clean TiN(100), reaction SiMe3Cl → C3H8ClSi* + H* (by C-H scission, with the H going to the surface's N; SiMe3Cl = chlorotrimethylsilane), 1.16 nm² supercell, gas pressure 10 Pa
functional: transition-state theory on optB88-vdW//r²SCAN+rVV10
remark: r2SCAN+rVV10 missed its lab check on sticking probabilities; its electronic state is in doubt; the product can fall back, so it assumes a further step that takes 1 s; with estimated vibrations
common logarithm of the net per-site reaction rate in s⁻¹ at 150 °C, competition from other reactions ignored: -14.3
common logarithm of the net per-site reaction rate in s⁻¹ at 250 °C, competition from other reactions ignored: -14.0
common logarithm of the net per-site reaction rate in s⁻¹ at 350 °C, competition from other reactions ignored: -13.7
common logarithm of the net per-site reaction rate in s⁻¹ at 450 °C, competition from other reactions ignored: -13.5

bare ruthenium(0001), reaction aniline → C6H6N* + H* (by C-H scission), 1.01 nm² supercell, gas pressure 10 Pa
functional: transition-state theory on optB88-vdW//r²SCAN+rVV10
remark: r2SCAN+rVV10 missed its lab check on sticking probabilities; assumes that the H is carried off
common logarithm of the net per-site reaction rate in s⁻¹ at 150 °C, competition from other reactions ignored: 3.1
common logarithm of the net per-site reaction rate in s⁻¹ at 250 °C, competition from other reactions ignored: 4.3
common logarithm of the net per-site reaction rate in s⁻¹ at 350 °C, competition from other reactions ignored: 4.3
common logarithm of the net per-site reaction rate in s⁻¹ at 450 °C, competition from other reactions ignored: 4.3

bare copper(111), reaction SiMe3Cl → C3H8ClSi* + H* (by C-H scission; SiMe3Cl = chlorotrimethylsilane), 0.88 nm² supercell, gas pressure 10 Pa
functional: transition-state theory on optB88-vdW//r²SCAN+rVV10
remark: r2SCAN+rVV10 missed its lab check on sticking probabilities; assumes that the H is carried off
common logarithm of the net per-site reaction rate in s⁻¹ at 150 °C, competition from other reactions ignored: -10.4
common logarithm of the net per-site reaction rate in s⁻¹ at 250 °C, competition from other reactions ignored: -8.3
common logarithm of the net per-site reaction rate in s⁻¹ at 350 °C, competition from other reactions ignored: -6.9
common logarithm of the net per-site reaction rate in s⁻¹ at 450 °C, competition from other reactions ignored: -5.8

amorphous SiO2 with 4.1 OH per nm², reaction O-H* + Si(nBu)(OH)3 → O-Si(nBu)(OH)2* + H2O (Si(nBu)(OH)3 = butyltrihydroxysilane), 1.45 nm² cell, gas at 10 Pa
functional: transition-state theory on HSE06-D3(BJ)//r²SCAN+rVV10
remark: r2SCAN+rVV10 missed its lab check on sticking probabilities; one patch of a glass that a learned potential made; the slab has a lower form; with estimated vibrations
common logarithm of the net per-site reaction rate in s⁻¹ at 150 °C, competition from other reactions ignored: -2.8
common logarithm of the net per-site reaction rate in s⁻¹ at 250 °C, competition from other reactions ignored: -2.6
common logarithm of the net per-site reaction rate in s⁻¹ at 350 °C, competition from other reactions ignored: -2.8
common logarithm of the net per-site reaction rate in s⁻¹ at 450 °C, competition from other reactions ignored: -2.9

bare tungsten(110), reaction HfCp(NMe2)3 → C11H22HfN3* + H* (by C-H scission; HfCp(NMe2)3 = (cyclopentadienyl)tris(dimethylamido)hafnium) at a full inhibitor layer of ethanethiol (bound by EtSH → C2H5S* + ½ H2; 6.1 per nm²), less one molecule per cell,, 1.48 nm² supercell, gas pressure 10 Pa
functional: transition-state theory on r²SCAN+rVV10
remark: not checked against measurements; a product has no bond to the surface, and might desorb; assumes that the H is carried off; with estimated vibrations
common logarithm of the net per-site reaction rate in s⁻¹ at 150 °C, competition from other reactions ignored: -9.0
common logarithm of the net per-site reaction rate in s⁻¹ at 250 °C, competition from other reactions ignored: -8.7
common logarithm of the net per-site reaction rate in s⁻¹ at 350 °C, competition from other reactions ignored: -8.4

bare Mo(110), reaction Ru(EtCp)2 → C14H17Ru* + H* (by C-H scission; Ru(EtCp)2 = bis(ethylcyclopentadienyl)ruthenium) at a full inhibitor layer of 3-hexyne (bound by hexyne → C6H9* + ½ H2; 3.3 per nm²), 1.54 nm² cell, gas at 10 Pa
functional: transition-state theory on r²SCAN+rVV10
remark: not checked against measurements; an unconfirmed saddle; assumes that the H is carried off; the inhibitors move aside, over an unknown barrier; with estimated vibrations
common logarithm of the net per-site reaction rate in s⁻¹ at 150 °C, competition from other reactions ignored: -13.9
common logarithm of the net per-site reaction rate in s⁻¹ at 250 °C, competition from other reactions ignored: -11.5
common logarithm of the net per-site reaction rate in s⁻¹ at 350 °C, competition from other reactions ignored: -9.9

a-Si3N4 with 4.3 NH2/nm² and 4.3 NH/nm², reaction [C5H7O2]* + Mo(cht)(CO)3 → [C5H7O2]Mo(cht)(CO)2* + CO (Mo(cht)(CO)3 = tricarbonyl(cycloheptatriene)molybdenum) at a full inhibitor layer of acetylacetone (enol) (bound by Hacac + NH2* → C5H7O2* + NH3; 3.4 per nm²), less one molecule per cell,, 1.16 nm² supercell, gas pressure 10 Pa
functional: transition-state theory on optB88-vdW//r²SCAN+rVV10
remark: not checked against measurements; an unconfirmed saddle; its edge-sharing tetrahedra may be unusually reactive; one patch of a glass that a learned potential made; the slab has a lower form; with estimated vibrations
common logarithm of the net per-site reaction rate in s⁻¹ at 150 °C, competition from other reactions ignored: -7.8
common logarithm of the net per-site reaction rate in s⁻¹ at 250 °C, competition from other reactions ignored: -6.5
common logarithm of the net per-site reaction rate in s⁻¹ at 350 °C, competition from other reactions ignored: -5.5

amorphous HfO2 surface bearing 6.7 OH groups per nm², reaction OH* + aniline → NHPh* + H2O, 1.19 nm² supercell, gas pressure 10 Pa
functional: transition-state theory on r²SCAN+rVV10
remark: this method missed its lab check on sticking probabilities; one patch of a glass that a learned potential made
common logarithm of the net per-site reaction rate in s⁻¹ at 150 °C, competition from other reactions ignored: -1.6
common logarithm of the net per-site reaction rate in s⁻¹ at 250 °C, competition from other reactions ignored: 0.4
common logarithm of the net per-site reaction rate in s⁻¹ at 350 °C, competition from other reactions ignored: 0.7
common logarithm of the net per-site reaction rate in s⁻¹ at 450 °C, competition from other reactions ignored: 0.9